WTaS3Se (P3m1) by rVV10 => DOS near E_F (about ±0.4 eV) 0.353 states/eV per atom
Sn1 Ti3 (Pm-3m, No. 221), Ti_Sn×, simulation box of 32 atoms by DFT (PBE) => DOS near E_F (about ±0.4 eV) 1.385 states/eV per atom
Co3 Fe1 Ni3 Pd1 (P4mm, No. 99) by DFT (PBE) => DOS near E_F (about ±0.4 eV) 1.083 states/eV per atom, electron spin polarization in an energy window around E_F -67.69 %, highest spin moment of any atom 2.794 Bohr magnetons
Hf (Cmcm), under +0.75% of biaxial strain in the (10-10) plane by AM05 => DOS near E_F (about ±0.4 eV) 0.900 states/eV per atom
alpha′-Ag₃In (Pm-3m, No. 221) by DFT (PBE) (remark: doubtful) => DOS near E_F (about ±0.4 eV) 0.308 states/eV per atom
Cd1 Pb1 Ti2 (Pmmm, No. 47), In_Cd, sublattice concentration 1/8 by DFT-LDA => DOS near E_F (about ±0.4 eV) 0.943 states/eV per atom
In1 Li2 Lu1 (Fm-3m, No. 225), In_Li×, simulation box of 32 atoms by optB88-vdW => DOS near E_F (about ±0.4 eV) 0.274 states/eV per atom
Mo1 W6 (C2/m, No. 12), V_W× (next to 1 Mo and 7 W), simulation box of 28 atoms by DFT (r2SCAN) => DOS near E_F (about ±0.4 eV) 0.456 states/eV per atom
TaWCo6 (P-6m2) by DFT (PBE) => DOS near E_F (about ±0.4 eV) 0.900 states/eV per atom, electron spin polarization in an energy window around E_F -10.23 %, highest spin moment of any atom 0.386 Bohr magnetons
C15 CaPt2 (Fd-3m) by DFT (PBE) => DOS near E_F (about ±0.4 eV) 0.581 states/eV per atom
C1 Ge3 Si4 (P3m1, No. 156) by DFT (PBE) => DOS near E_F (about ±0.4 eV) 0.130 states/eV per atom
C40 TaSi2 (P6222) by DFT (PBEsol) => DOS near E_F (about ±0.4 eV) 0.300 states/eV per atom